Calculated properties

crystal, space group, case, functional, remark, result
TiSi2, Fddd, "(113) surface, outer planes as cut: Ti/Si/Si/Si at depths of 0.0/0.2/0.8/1.0 Å, axes: 4.8 × 8.3 × 8.5 Å", optB88-vdW//rev-vdW-DF2, not checked against measurements; in this method the crystal is unstable against its neighbouring phases, surface energy 2.3 J/m2
"methylated amorphous SiO2 (a model of SiOCH), with 2.8 Si-CH3 and 1.4 OH per nm², carrying the product of O-H* + Ru(PhEt)(Et-chd) → O-Ru(PhEt)(Et-chd·H)*", -, "reaction Ru(PhEt)(Et-chd·H)* + H2 → Ru(Et-chd·H)(H2)* + PhEt (with further changes of bonds), 1.45 nm² cell, gas at 10 Pa", transition-state theory on r2SCAN+rVV10, not checked against measurements; a lower path may exist; a structure isn't fully relaxed; an unconfirmed saddle; one patch of a glass that a learned potential made; other bonds change too; the saddle may be that of another motion; the slab may have a lower form; with estimated vibrations, log10 of the reverse rate constant in s⁻¹ (250 °C) -0.6
otherwise H-passivated (110) surface of Ge, -, "cell's unreacted Ge-H bonds (9, held in place) around the step GeH3* → GeH* + H2(g) (at two bonded surface atoms (Ge-GeH3 and Ge-H)), 1.4 nm² per periodic cell", PBEsol Born charges, "not checked against measurements; the product may have lower forms; rough, from few k-points", "summed infrared intensity of their stretches (after the step, field normal to the surface) 98 km/mol"
reaction NiCl(g) → Ni(g) + Cl(g), -, -, ωB97M-V//ωB97X-D3(BJ), not checked against measurements; the double hybrid and the other functionals disagree; an electronic state is unsure, bond dissociation energy at 0 K 4.00 eV
second intermediate in the aqueous cleavage of the Si-O bond of Si(CH2NH2)(OH)2-OSiH3 (a cluster model of a low-k film or a silane's monolayer) by water (helped by H3PO4), -, "3 further explicit waters, etchant at 1 mol/L, associative path; at this point: adduct", ωB97M-V/SMD//B3LYP-D4, -, Si-O Wiberg bond order (bond to the leaving group) 0.49; intrinsic atomic orbital charge on the central Si 1.76 e; intrinsic atomic orbital charge on the leaving O -0.98 e
amorphous In-Zn oxide (In:Zn = 1:1), -, "In atom (bonded to 6 O; 3.81 Å from the defect) at interstitial H (charge -1; as a hydroxyl; nearest metals Zn at 2.4 Å, Zn at 2.5 Å, In at 2.5 Å, In at 2.6 Å and In at 2.7 Å)", r2SCAN, "such values missed their lab check, which had only other elements; a learned potential made the glass; it may ionize in a larger cell; metals trap two of the electrons, and in HSE06 such forms are almost never as stable as charge +1; includes a lasting rearrangement of the glass", quadrupole coupling C_Q of ¹¹⁵In 227 MHz; field-gradient asymmetry η 0.63
the gas-phase ion-pair formation e⁻ + TaCl2(NH2) → TaCl2⁺ + NH2⁻ + e⁻, -, -, PBE0-D3(BJ)//ωB97X-D3(BJ), not checked against measurements; a ground state's spin is unsure, thermochemical threshold energy at 0 K 11.55 eV
pristine surface of amorphous InGaZnO4, -, "surface O atom (bonded to Ga, and to Si of the adsorbate; 0.2 Å below the adsorbate-free surface's top heavy atom) beside reacted SiCl4 (split into Cl3Si (on O and Zn) and Cl (on Ga)), adsorption density 0.86 nm⁻²", r2SCAN on r2SCAN+rVV10 geometries, "one small patch, and a learned potential made the glass; other products may be lower", "Bader charge of O (ground state) -1.45 e; Bader charge of O (with the core hole, counting its charge) -0.84 e"
Y-doped wurtzite GaN with Y on 8.33% of cation sites, -, "(0001)-oriented film at -3% biaxial strain, single Ga44Y4N48 special quasirandom structure", PBEsol, not checked against measurements, longitudinal sound speed along c at open circuit 7.76 km/s
monoclinic HfO2, -, "C dopant on a Hf site (CHf), neutral, off-site C, vacancy–interstitial-like, defect concentration 1×10²⁰ cm⁻³, 300 K, RTA", r2SCAN + T-matrix and Boltzmann transport, this method missed its lab check; the host's anharmonic force constants fit less well than usual, phonon frequency (below which 50% of the heat is carried) 2.1 THz; phonon mean free path (below which 50% of the heat is carried) 32 nm
"iridium cluster containing 6 atoms, supported on molybdenum(110)", -, "most stable structure located, not reacted with the substrate", PBEsol, the same calculation in r2SCAN+rVV10 missed its lab check, binding energy per atom against isolated adatoms (positive if bound) 0.30 eV; energy to detach one atom as an isolated adatom 0.37 eV; energy per atom relative to the bulk metal -0.06 eV; binding energy per atom against free atoms (positive if bound) 8.43 eV; energy to split into adsorbed clusters of 4 and 2 atoms 0.72 eV; energy to split into adsorbed clusters of 3 and 3 atoms 0.77 eV
Zn_W in free-standing monolayer 2H-WS2, -, -, rev-vdW-DF2, -, most stable charge with Fermi level in mid gap 0.00 e
ordered Hf0.5Zr0.5O2, Pc, "Cu dopant on a Hf site (CuHf), spin state with total moment 3 μB for defect charge 0 and 2 μB for defect charge -1", HSE06, the same atoms are lower as another defect; the spin is unsure, mass-weighted displacement ΔQ between the charge states (0/-1) 3.25 amu^½ Å; largest displacement of an atom between the charge states (0/-1) 0.21 Å
phosphorus-doped 4H-SiC (P6_3mc) containing 1.3×10²¹ cm⁻³ of substitutional P_Si (2.78% of that sublattice), -, "periodic array of neutral dopants, site beside 4 C (quasi-cubic), at the undoped r2SCAN lattice, site symmetry 3m", r2SCAN, "not checked against measurements; another form is close in energy, and other methods may prefer it", change from spin-orbit coupling in the Fermi level's depth in the band (undoped host with as many electrons in rigid bands) 0.000 eV
S⁻ + MoO⁺ ion-pair channel of gas-phase MoOS under electron impact, -, -, ωB97M-V//ωB97X-D3(BJ), not checked against measurements; a ground state's spin is unsure, thermochemical threshold energy at 0 K 10.05 eV
clean NiAl(110) surface, -, "surface Al atom (bonded to 6 Ni and 3 Al, and to O of the adsorbate; level with the adsorbate-free surface's top heavy atom; one of 2 alike) beside reacted acetic acid (split into C2H3O (on Al and Ni) and OH (on Al and Ni)), adsorption density 1.08 nm⁻²", PBEsol ΔSCF on r2SCAN+rVV10 geometries, "its lab check passed, but had no case like this; other products may be lower", core-level Al 2p3/2 binding-energy shift (relative to the substrate's own line) 0.39 eV
the reaction CHCHCHC* → CCHCHC* + H* on Rh(211), -, -, optB88-vdW//rev-vdW-DF2, the same calculation in rev-vdW-DF2 missed its lab check, activation barrier from the adsorbed reactant 0.82 eV
"bare (010) surface of NiSi (space group Pnma, b < a and b < c)", -, "surface Ni atom (bonded to 4 Si, and to Br of the adsorbate; 0.2 Å above the adsorbate-free surface's top heavy atom) beside intact adsorbed HBr, adsorption density 0.89 nm⁻²", RPBE ΔSCF on r2SCAN+rVV10 geometries, "its lab check passed, but had no case like this; the thin slab distorts; the surface is metastable, as it has a lower form; its calibration, in a metal, may not carry over; at best metastable, as a reacted form is lower", "core-level Ni 2p3/2 binding energy (from the Fermi level, calibrated to one measured line) 852.85 eV"
GaNb4S8, F-43m, r2SCAN-relaxed structure, HSE06 + Boltzmann transport with a constant relaxation time, the same calculation in r2SCAN missed its lab check on Hall coefficients for a constant mean free path, ordinary weak-field Hall coefficient at 295 K (negative if electron-like) -15.7 ×10⁻¹⁰ m³/C
elementary step CH3NHCH2* → CH3NHCH* + H* on the Ni-terminated (100) surface of δ-Ni2Si (axes b < a < c), -, -, optB88-vdW//rev-vdW-DF2, not checked against measurements, reaction energy (each species adsorbed separately) 0.40 eV
gaseous SeMe(vinyl), -, name: methyl(vinyl)selenium, binary-encounter-Bethe (BEB) theory on Hartree-Fock orbitals with an ωB97M-V threshold, not checked against measurements, total electron-impact ionization cross section at 70 eV 12.0 Å²; total electron-impact ionization cross section at 100 eV 11.4 Å²; total electron-impact ionization cross section at 200 eV 8.72 Å²; total electron-impact ionization cross section at 500 eV 4.98 Å²; total electron-impact ionization cross section at 1000 eV 2.99 Å²
Ti_3 cluster adsorbed on a freestanding MoS2 monolayer with a top-side S vacancy concentration of 1/16, -, "most stable structure located, not reacted with the substrate", r2SCAN+rVV10, this method missed its lab check; the program warned about an electronic state; the flat form isn't level, energy per atom relative to the bulk metal 1.00 eV; binding energy per atom against free atoms (positive if bound) 3.88 eV
Ru2Si, Pnma, "self-supporting film (orientation (001), thickness 0.99 nm), atomic layers: 16, termination: Si on Ru (both surfaces), as-cut outer layer spacing: 0.24 Å", PBEsol on rescaled r2SCAN geometries, not checked against measurements, "excess energy over the bulk crystal (0 K, surplus atoms referred to diamond Si) 0.337 eV/atom; excess energy per nominal surface area (0 K, surplus atoms referred to diamond Si) 2.06 J/m²"
gas-phase reaction Sn(OtBu)2 → Sn(OH)(OtBu) + Me2C=CH2, -, -, r2SCAN-D4//PBE0-D3(BJ), not checked against measurements, reaction enthalpy at 298 K 59.6 kJ/mol